* LuWO₄ (P2/c, monoclinic): r2SCAN+U shifted to the HSE06 gap refractive index n (λ → ∞) 2.24, high-frequency dielectric constant 5.00, n at 589 nm 2.31, long-wavelength Δn 0.139, birefringence Δn at 589 nm 0.131, direct-transition absorption onset at α = 1 × 10⁴ cm⁻¹ 1.92 eV
* Ba₃O₂ (I4₁md, tetragonal): r2SCAN+rVV10 K/μ 2.86, longitudinal sound velocity 2.67 km s⁻¹, transverse elastic wave velocity vt 1.31 km s⁻¹, average sound speed v_avg 1.47 km s⁻¹, T_Debye 132 K, minimum phonon thermal conductivity 0.27 W/mK